Ni2Al3 (space group #164), vacancy-mediated migration of lithium, substituting for Al, as a complex with a vacant Al site
functional: RPBE on r2SCAN geometries
remark: the same calculation in r2SCAN missed its lab check; an upper bound
E_a for diffusion at constant c_v: 0.69 eV

titanium monosilicide (TiSi) (space group #62), vacancy-mediated migration of aluminum, substituting for Si, with an Si vacancy partner, cell setting b < c < a
functional: PBEsol on r2SCAN geometries
remark: the same calculation in r2SCAN missed its lab check
E_a for diffusion at constant c_v: 2.92 eV